{"compound": "AtCa2LiO6", "space_group": "#148", "method": "DFT (r2SCAN)", "shortest At–O bond length [Å]": 1.98, "shortest Li–O bond length [Å]": 2.13, "shortest Ca–O bond length [Å]": 2.32}
{"compound": "Zr-Ru-Rh compound Zr4Ru3Rh", "space_group": "#47", "method": "DFT (r2SCAN)", "volume per atom [A^3/atom]": 17.4}
{"compound": "niobium vanadium selenide (NbVSe4)", "space_group": "#187", "method": "r2SCAN+rVV10", "4d orbital population per Nb atom (occupied states)": 4.1, "3d orbital population per V atom (occupied states)": 3.8, "occupied V 3d band center relative to the Fermi level [eV]": -2.27, "4p orbital population per Se atom (occupied states)": 4.3, "occupied Se 4p band center relative to the Fermi level [eV]": -3.04}
{"compound": "Ti8Ta2Rh", "space_group": "C2/m", "method": "DFT (r2SCAN)", "calculated band-gap energy [eV]": 0.00}
{"compound": "Na3Sc2RuO6", "space_group": "C2/m", "method": "DFT (r2SCAN)", "formation energy [eV per atom]": -2.50}
{"compound": "Ba5SrIn3", "space_group": "P63/mcm", "method": "DFT (r2SCAN)", "shortest Ba–In bond length [Å]": 3.43, "shortest Sr–In bond length [Å]": 3.99, "NN Ba–Ba separation [Å]": 4.03}
{"compound": "V-Cr-Sn compound V6CrSn", "space_group": "#200", "method": "DFT (r2SCAN)", "saturation magnetisation μ_0M_s [T]": 0.009, "spin polarization at the Fermi level [%]": -38}
{"compound": "ordered Rb0.5K0.5AsS2", "space_group": "#5", "method": "r2SCAN+rVV10", "Rb-site V_zz [×10²¹ V/m²]": 4.24, "EFG asymmetry parameter η at the Rb site": 0.30, "absolute value of the nuclear quadrupole coupling constant of rubidium [MHz]": 13.7, "frequency of the uppermost Rb NQR line [MHz]": 6.94, "K-site V_zz [×10²¹ V/m²]": 1.46, "EFG asymmetry parameter η at the K site": 0.27}
{"compound": "Na3Er2BiTe6", "space_group": "C2/m", "method": "r2SCAN+rVV10", "remark": "4f levels left out", "calculated band-gap energy [eV]": 2.22}
{"compound": "B6Co22Sb", "space_group": "#225", "method": "DFT (r2SCAN)", "saturation magnetisation μ_0M_s [T]": 1.35, "spin polarization at the Fermi level [%]": -41}
{"compound": "hexagonal MnNiGa", "space_group": "P63/mmc", "method": "DFT (r2SCAN)", "400–700 nm absorption cross section per volume of a sphere in water in the small-particle limit [μm²/μm³]": 19, "700–1350 nm absorption cross section per volume of a sphere in water in the small-particle limit [μm²/μm³]": 7.7}
{"compound": "V-Ni-Cu compound VNi12Cu3", "space_group": "#123", "method": "DFT (r2SCAN)", "ω_p [eV]": 3.21, "v_F,rms [×10⁵ m/s]": 2.25, "electrical resistivity times electron MFP [×10⁻¹⁶ Ω m²]": 13.2, "ω_p,min [eV]": 2.39, "Drude plasma energy (maximum over directions) [eV]": 3.55, "resistivity–mean free path product along the best axis [×10⁻¹⁶ Ω m²]": 11.5}
{"compound": "Ti-Pd-Cu compound Ti2Pd3Cu", "space_group": "#99", "method": "DFT (r2SCAN)", "Re ε_r at 633 nm wavelength": 12, "imaginary permittivity ε″ at 633 nm": 19}
{"compound": "cobalt iridium sulfide (Co4IrS8)", "space_group": "#12", "method": "DFT (r2SCAN)", "3d orbital population per Co atom (occupied states)": 7.7, "occupied Co 3d band center relative to the Fermi level [eV]": -2.00, "5d orbital population per Ir atom (occupied states)": 7.4, "occupied Ir 5d band center relative to the Fermi level [eV]": -3.88, "3p orbital population per S atom (occupied states)": 4.4, "occupied S 3p band center relative to the Fermi level [eV]": -4.07}
{"compound": "cesium silver niobium sulfide (Cs2AgNbS4)", "space_group": "#70", "method": "r2SCAN+rVV10 shifted to the HSE06 gap", "a-axis refractive index at 589 nm": 2.33, "n_b(589 nm)": 2.23, "refractive index for 589 nm light polarised parallel to the c-axis": 2.20}
{"compound": "La-Ni-Al compound La5Ni2Al3", "space_group": "#63", "method": "DFT (r2SCAN)", "3p orbital population per Al atom (occupied states)": 2.2, "occupied Al 3p band center relative to the Fermi level [eV]": -1.64}
{"compound": "yttrium telluride (Y2Te5)", "space_group": "#63", "method": "r2SCAN+rVV10", "Fermi-level DOS projected onto Y 4d orbitals (per eV per Y atom)": 0.041, "Fermi-level DOS projected onto Te 5s orbitals (per eV per Te atom)": 0.013, "Fermi-level DOS projected onto Te 5p orbitals (per eV per Te atom)": 0.18}
{"compound": "FrLuPo2", "space_group": "#166", "method": "r2SCAN+rVV10", "average volume of francium atoms by Bader partitioning [Å^3]": 44.6, "average volume of lutetium atoms by Bader partitioning [Å^3]": 17.1, "average volume of polonium atoms by Bader partitioning [Å^3]": 51.0}
{"compound": "MnCmOTe2", "space_group": "#12", "method": "hybrid DFT (HSE06)", "calculated band-gap energy [eV]": 0.00}
{"compound": "yttrium gallium nitride (Y3GaN)", "space_group": "#221", "method": "DFT (r2SCAN)", "shear elastic modulus [GPa]": 71.4, "E-modulus [GPa]": 171, "Poisson's ratio ν": 0.20, "crystallographic density D_x [g/cm3]": 5.48, "bulk modulus −V(∂P/∂V) [GPa]": 94.8, "universal anisotropy index (5G_V/G_R + K_V/K_R − 6)": 0.05}
{"compound": "CdIn4P4Se", "space_group": "R3m", "method": "r2SCAN+rVV10 shifted to the HSE06 gap", "long-wavelength index of refraction": 2.94, "high-frequency dielectric constant": 8.66, "refractive index at a wavelength of 589 nm": 3.31, "long-wavelength birefringence": 0.008, "Δn(589 nm)": 0.013, "energy at which direct absorption first reaches 1 per micrometre [eV]": 1.36}
{"compound": "Y-Ru-Pd compound Y3Ru2Pd", "space_group": "#123", "method": "DFT (r2SCAN)", "absolute value of the nuclear quadrupole coupling constant of palladium [MHz]": 92.3, "frequency of the uppermost Pd NQR line [MHz]": 27.7}
{"compound": "Nd2Al3Ge4", "space_group": "Cmce", "method": "DFT (r2SCAN)", "reflectance at 450 nm [%]": 61, "reflectance at 550 nm [%]": 62, "reflectance at 633 nm [%]": 62, "reflectance at 650 nm [%]": 62}
{"compound": "Co2(OH)3Br", "space_group": "C2/m", "method": "r2SCAN+U", "shear elastic modulus [GPa]": 25.5, "E-modulus [GPa]": 67.2, "Poisson's ratio ν": 0.32, "crystallographic density D_x [g/cm3]": 4.00, "bulk modulus −V(∂P/∂V) [GPa]": 61.6, "universal anisotropy index (5G_V/G_R + K_V/K_R − 6)": 0.95}
{"compound": "C16H24N6O8", "space_group": "#2", "method": "r2SCAN+rVV10 shifted to the HSE06 gap", "refractive index at 589 nm for light polarized at 46° to a": 1.50, "principal refractive index at 589 nm (34° from b)": 1.78, "refractive index n for 589 nm light polarised at 34° to the c axis": 1.82}
{"compound": "Cs2NaAlAs2", "space_group": "Ibam", "method": "r2SCAN+rVV10", "electron mass parallel to the c-axis [m₀]": 0.44, "electron m* (∥ a) [m₀]": 0.48, "effective mass of electrons along the crystallographic b axis [m₀]": 1.5}
{"compound": "neodymium yttrium sulfide (NdY3S6)", "space_group": "#11", "method": "r2SCAN shifted to the HSE06 gap", "long-wavelength index of refraction": 2.48, "high-frequency dielectric constant": 6.14, "refractive index at a wavelength of 589 nm": 2.65, "long-wavelength birefringence": 0.024, "Δn(589 nm)": 0.035, "energy at which direct absorption first reaches 1 per micrometre [eV]": 2.52}
{"compound": "Tl3Ge2Br2Cl5", "space_group": "I4/mmm", "method": "r2SCAN + SOC", "VB spin splitting [meV]": 0.00, "k-linear spin-splitting coefficient of the valence band [eV Å]": 0.00, "spin splitting Δ_CB [meV]": 0.00, "conduction-band spin-splitting coefficient α [eV Å]": 0.00}
{"compound": "tantalum silicide (Ta3Si)", "space_group": "#82", "method": "DFT (r2SCAN)", "5d orbital population per Ta atom (occupied states)": 4.0, "occupied Ta 5d band center relative to the Fermi level [eV]": -2.27, "3p orbital population per Si atom (occupied states)": 3.0, "occupied Si 3p band center relative to the Fermi level [eV]": -3.86}
{"compound": "C12H21NO3S", "space_group": "#4", "method": "r2SCAN + SOC", "VB spin splitting [meV]": 0.00, "spin splitting Δ_CB [meV]": 0.00}
{"compound": "calcium gold phosphide (Ca2AuP)", "space_group": "#166", "method": "r2SCAN+rVV10", "electron effective mass in the ab plane [m₀]": 0.28, "electron mass parallel to the c-axis [m₀]": 0.19}
{"compound": "cesium lanthanum neodymium selenide (Cs2LaNdSe4)", "space_group": "#10", "method": "r2SCAN+rVV10 shifted to the HSE06 gap", "RI (λ = 589 nm, ⊥ ab plane)": 2.33, "a-axis refractive index at 589 nm": 2.46, "n_b(589 nm)": 2.46}